DFT results

Crystal	Symmetry	System	Method	Remark	Result
RuTi	Pm-3m	Mg migration by the vacancy mechanism, on Ru's site, paired with a vacancy of Ru, rich limits set by the pure elements or spontaneous vacancies, ignoring other compounds	r²SCAN	this method missed its lab check; an upper bound; diffusion in real samples may be far faster	E_a for diffusion, equilibrium c_v, Ru-rich 7.12 eV; E_a for diffusion, equilibrium c_v, Ti-rich 5.43 eV
Au (gold)	Fm-3m, no. 225	Fe diffusing by the vacancy mechanism, Au-site substitutional–vacancy pair, vacancy also on the Au site	RPBE on r2SCAN geometries	the same calculation in r2SCAN missed its lab check on differences between solutes	Q with thermal equilibrium vacancies 0.98 eV; activation energy for diffusion with a frozen-in vacancy concentration 0.70 eV
ZrSi2	Cmcm	Ge migration by the vacancy mechanism, on Si's site, paired with a vacancy of Si, axes c < a < b, rich limits set by the pure elements or spontaneous vacancies, ignoring other compounds	optB86b-vdW on r2SCAN geometries	the same calculation in r2SCAN missed its lab check; diffusion in real samples may be far faster	E_a for diffusion, equilibrium c_v, Zr-rich 1.05 eV; E_a for diffusion, equilibrium c_v, Si-rich 2.05 eV
TiSi2	Cmcm	Pd migration by the vacancy mechanism, on Ti's site, paired with a vacancy of Ti, axes a < c < b, rich limits set by the pure elements or spontaneous vacancies, ignoring other compounds	optB86b-vdW on r2SCAN geometries	the same calculation in r2SCAN missed its lab check; diffusion in real samples may be far faster	E_a for diffusion, equilibrium c_v, Ti-rich 6.54 eV; E_a for diffusion, equilibrium c_v, Si-rich 4.84 eV
NbC (columbium carbide)	Fm-3m, no. 225	Zn diffusing by the vacancy mechanism, C-site species + V_C pair, chemical-potential range cut off by elemental precipitation or spontaneous vacancies, stability against other compounds not imposed	optB86b-vdW on r2SCAN geometries	the same calculation in r2SCAN missed its lab check; diffusion in real samples may be far faster	E_a for diffusion, equilibrium c_v, Nb-rich 2.77 eV; E_a for diffusion, equilibrium c_v, C-rich 2.89 eV
Ta2AlC	P6_3/mmc, no. 194	Ag diffusing by the vacancy mechanism, Al-site substitutional–vacancy pair, vacancy also on the Al site	PBEsol on r2SCAN geometries	the same calculation in r2SCAN missed its lab check; diffusion in real samples may be far faster	diffusion activation energy at the equilibrium vacancy concentration, bulk Al reference 3.80 eV
TaN	P-62m	Bi migration by the vacancy mechanism, on Ta's site, paired with a vacancy of Ta, rich limits set by the pure elements or spontaneous vacancies, ignoring other compounds	PBEsol on r2SCAN geometries	the same calculation in r2SCAN missed its lab check; may not be converged with the cell's size; diffusion in real samples may be far faster	E_a for diffusion, equilibrium c_v, Ta-rich 7.66 eV; E_a for diffusion, equilibrium c_v, N-rich 4.97 eV
ZrN (zirconium(III) nitride)	Fm-3m, no. 225	Rh diffusing by the vacancy mechanism, N-site species + V_N pair, chemical-potential range cut off by elemental precipitation or spontaneous vacancies, stability against other compounds not imposed	RPBE on r2SCAN geometries	the same calculation in r2SCAN missed its lab check; diffusion in real samples may be far faster	E_a for diffusion, equilibrium c_v, Zr-rich 3.02 eV; E_a for diffusion, equilibrium c_v, N-rich 4.99 eV
CuAl2 (copper dialuminide)	I4/mcm, no. 140	Re diffusing by the vacancy mechanism, Al-site species + V_Al pair, chemical-potential range cut off by elemental precipitation or spontaneous vacancies, stability against other compounds not imposed	PBEsol on r2SCAN geometries	the same calculation in r2SCAN missed its lab check; diffusion in real samples may be far faster	E_a for diffusion, equilibrium c_v, Cu-rich 2.32 eV; E_a for diffusion, equilibrium c_v, Al-rich 2.58 eV
Ti2AlN	P6_3/mmc, no. 194	Y diffusing by the vacancy mechanism, Al-site substitutional–vacancy pair, vacancy also on the Al site	PBEsol on r2SCAN geometries	the same calculation in r2SCAN missed its lab check; an upper bound; diffusion in real samples may be far faster	diffusion activation energy at the equilibrium vacancy concentration, bulk Al reference 3.58 eV
MoP (molybdenum monophosphide)	P-6m2, no. 187	Rh diffusing by the vacancy mechanism, Mo-site species + V_Mo pair, chemical-potential range cut off by elemental precipitation or spontaneous vacancies, stability against other compounds not imposed	optB86b-vdW on r2SCAN geometries	the same calculation in r2SCAN missed its lab check; diffusion in real samples may be far faster	E_a for diffusion, equilibrium c_v, Mo-rich 5.81 eV; E_a for diffusion, equilibrium c_v, P-rich 4.44 eV
Ru2Al3	I4/mmm, no. 139	Li diffusing by the vacancy mechanism, Ru-site species + V_Ru pair, chemical-potential range cut off by elemental precipitation or spontaneous vacancies, stability against other compounds not imposed	PBEsol on r2SCAN geometries	the same calculation in r2SCAN missed its lab check; an upper bound; diffusion in real samples may be far faster	E_a for diffusion, equilibrium c_v, Ru-rich 5.30 eV; E_a for diffusion, equilibrium c_v, Al-rich 3.62 eV
Ti5Si3 (pentatitanium trisilicide)	P6_3/mcm, no. 193	In diffusing by the vacancy mechanism, Ti-site species + V_Ti pair, chemical-potential range cut off by elemental precipitation or spontaneous vacancies, stability against other compounds not imposed	r²SCAN	this method missed its lab check; an upper bound; diffusion in real samples may be far faster	E_a for diffusion, equilibrium c_v, Ti-rich 5.33 eV; E_a for diffusion, equilibrium c_v, Si-rich 4.03 eV
HfC (hafnium(IV) carbide)	Fm-3m, no. 225	Sc diffusing by the vacancy mechanism, Hf-site species + V_Hf pair, chemical-potential range cut off by elemental precipitation or spontaneous vacancies, stability against other compounds not imposed	r²SCAN	this method missed its lab check; a lower path may be missing; diffusion in real samples may be far faster	E_a for diffusion, equilibrium c_v, Hf-rich 13.31 eV; E_a for diffusion, equilibrium c_v, C-rich 11.87 eV
TiN	Fm-3m	K migration by the vacancy mechanism, on Ti's site, paired with a vacancy of Ti, rich limits set by the pure elements or spontaneous vacancies, ignoring other compounds	r²SCAN	this method missed its lab check; diffusion in real samples may be far faster	E_a for diffusion, equilibrium c_v, Ti-rich 5.79 eV; E_a for diffusion, equilibrium c_v, N-rich 3.57 eV
TiSi (titanium monosilicide)	Pnma, no. 62	Cu diffusing by the vacancy mechanism, replacing titanium, paired with a titanium vacancy, axes b < c < a, rich limits from the pure elements or spontaneous vacancy formation, competing compounds not considered	optB86b-vdW on r2SCAN geometries	the same calculation in r2SCAN missed its lab check; diffusion in real samples may be far faster	E_a for diffusion, equilibrium c_v, Ti-rich 6.05 eV; E_a for diffusion, equilibrium c_v, Si-rich 4.51 eV
NbAl3	I4/mmm	Y migration by the vacancy mechanism, on Al's site, paired with a vacancy of Al, rich limits set by the pure elements or spontaneous vacancies, ignoring other compounds	r²SCAN	this method missed its lab check; diffusion in real samples may be far faster	E_a for diffusion, equilibrium c_v, Nb-rich 3.27 eV; E_a for diffusion, equilibrium c_v, Al-rich 3.91 eV
TiC (titanium(IV) carbide)	Fm-3m, no. 225	Li diffusing by the vacancy mechanism, Ti-site species + V_Ti pair, chemical-potential range cut off by elemental precipitation or spontaneous vacancies, stability against other compounds not imposed	optB86b-vdW on r2SCAN geometries	the same calculation in r2SCAN missed its lab check; a lower path may be missing; diffusion in real samples may be far faster	E_a for diffusion, equilibrium c_v, Ti-rich 8.49 eV; E_a for diffusion, equilibrium c_v, C-rich 7.63 eV
IrO2 (iridium(IV) oxide)	P4_2/mnm, no. 136	Zr diffusing by the vacancy mechanism, Ir-site species + V_Ir pair, chemical-potential range cut off by elemental precipitation or spontaneous vacancies, stability against other compounds not imposed	r²SCAN	this method missed its lab check; a structure wasn't relaxed in its final electronic state; diffusion in real samples may be far faster	E_a for diffusion, equilibrium c_v, Ir-rich 8.61 eV; E_a for diffusion, equilibrium c_v, O-rich 5.75 eV
RhSi (rhodium monosilicide)	Pnma, no. 62	Re diffusing by the vacancy mechanism, Rh sublattice, paired with V_Rh, lattice parameters b < a < c, rich limits at the elemental references or the onset of spontaneous vacancy formation, other compounds not considered	r²SCAN	this method missed its lab check; diffusion in real samples may be far faster	E_a for diffusion, equilibrium c_v, Rh-rich 5.76 eV; E_a for diffusion, equilibrium c_v, Si-rich 4.07 eV
RuSi	Pm-3m	Ti migration by the vacancy mechanism, on Si's site, paired with a vacancy of Si, rich limits set by the pure elements or spontaneous vacancies, ignoring other compounds	RPBE on r2SCAN geometries	the same calculation in r2SCAN missed its lab check; diffusion in real samples may be far faster	E_a for diffusion, equilibrium c_v, Ru-rich 3.45 eV; E_a for diffusion, equilibrium c_v, Si-rich 3.92 eV
W (wolfram)	Pm-3n, no. 223	Sn diffusing by the vacancy mechanism, W-site substitutional–vacancy pair, vacancy also on the W site	r²SCAN	this method missed its lab check on differences between solutes	Q with thermal equilibrium vacancies 6.34 eV; activation energy for diffusion with a frozen-in vacancy concentration 2.58 eV
Ni2Al3	P-3m1	Mg migration by the vacancy mechanism, on Al's site, paired with a vacancy of Al, rich limits set by the pure elements or spontaneous vacancies, ignoring other compounds	optB86b-vdW on r2SCAN geometries	the same calculation in r2SCAN missed its lab check; an upper bound; diffusion in real samples may be far faster	E_a for diffusion, equilibrium c_v, Ni-rich 2.51 eV; E_a for diffusion, equilibrium c_v, Al-rich 3.54 eV
V2N (divanadium nitride)	P-31m, no. 162	Hf diffusing by the vacancy mechanism, at a V lattice site with a paired V vacancy, rich limits bounded by the pure elements or by spontaneously forming vacancies, no competing compounds included	PBEsol on r2SCAN geometries	the same calculation in r2SCAN missed its lab check; diffusion in real samples may be far faster	E_a for diffusion, equilibrium c_v, V-rich 5.45 eV; E_a for diffusion, equilibrium c_v, N-rich 3.77 eV
RhAl (rhodium aluminide)	Pm-3m, no. 221	Nb diffusing by the vacancy mechanism, Rh-site species + V_Rh pair, chemical-potential range cut off by elemental precipitation or spontaneous vacancies, stability against other compounds not imposed	RPBE on r2SCAN geometries	the same calculation in r2SCAN missed its lab check; an upper bound; diffusion in real samples may be far faster	E_a for diffusion, equilibrium c_v, Rh-rich 4.72 eV; E_a for diffusion, equilibrium c_v, Al-rich 3.14 eV
NiSi (nickel monosilicide)	Pnma, no. 62	K diffusing by the vacancy mechanism, Si sublattice, paired with V_Si, lattice parameters b < a < c, rich limits at the elemental references or the onset of spontaneous vacancy formation, other compounds not considered	RPBE on r2SCAN geometries	the same calculation in r2SCAN missed its lab check; an upper bound; diffusion in real samples may be far faster	E_a for diffusion, equilibrium c_v, Ni-rich 0.73 eV; E_a for diffusion, equilibrium c_v, Si-rich 1.66 eV
IrSi (iridium monosilicide)	Pnma, no. 62	Ge diffusing by the vacancy mechanism, Si sublattice, paired with V_Si, lattice parameters b < a < c, rich limits at the elemental references or the onset of spontaneous vacancy formation, other compounds not considered	PBEsol on r2SCAN geometries	the same calculation in r2SCAN missed its lab check; diffusion in real samples may be far faster	E_a for diffusion, equilibrium c_v, Ir-rich 3.40 eV; E_a for diffusion, equilibrium c_v, Si-rich 4.86 eV
Ti2AlC	P6_3/mmc, no. 194	Be diffusing by the vacancy mechanism, Al-site substitutional–vacancy pair, vacancy also on the Al site	PBEsol on r2SCAN geometries	the same calculation in r2SCAN missed its lab check; diffusion in real samples may be far faster	diffusion activation energy at the equilibrium vacancy concentration, bulk Al reference 3.85 eV
TiTaN2	I4_1/amd, no. 141	Zn diffusing by the vacancy mechanism, ordered compound, not a random alloy, X_N–V_N pair (X = migrating atom)	RPBE on r2SCAN geometries	the same calculation in r2SCAN missed its lab check; diffusion in real samples may be far faster	equilibrium-vacancy diffusion activation energy with the chemical potential set by N2 3.47 eV
RuAl (ruthenium monoaluminide)	Pm-3m, no. 221	Cd diffusing by the vacancy mechanism, Al-site species + V_Al pair, chemical-potential range cut off by elemental precipitation or spontaneous vacancies, stability against other compounds not imposed	RPBE on r2SCAN geometries	the same calculation in r2SCAN missed its lab check; a structure wasn't relaxed in its final electronic state; an upper bound; the vacancy wasn't relaxed in its final electronic state; diffusion in real samples may be far faster	E_a for diffusion, equilibrium c_v, Ru-rich 4.97 eV; E_a for diffusion, equilibrium c_v, Al-rich 6.24 eV
Mo3Si (trimolybdenum silicide)	Pm-3n, no. 223	Cd diffusing by the vacancy mechanism, Mo-site species + V_Mo pair, chemical-potential range cut off by elemental precipitation or spontaneous vacancies, stability against other compounds not imposed	PBEsol on r2SCAN geometries	the same calculation in r2SCAN missed its lab check; an upper bound; diffusion in real samples may be far faster	E_a for diffusion, equilibrium c_v, Mo-rich 4.26 eV; E_a for diffusion, equilibrium c_v, Si-rich 3.76 eV
Nb2N (niobium subnitride)	P-31m, no. 162	Cd diffusing by the vacancy mechanism, Nb-site species + V_Nb pair, chemical-potential range cut off by elemental precipitation or spontaneous vacancies, stability against other compounds not imposed	r²SCAN	this method missed its lab check; diffusion in real samples may be far faster	E_a for diffusion, equilibrium c_v, Nb-rich 5.99 eV; E_a for diffusion, equilibrium c_v, N-rich 4.41 eV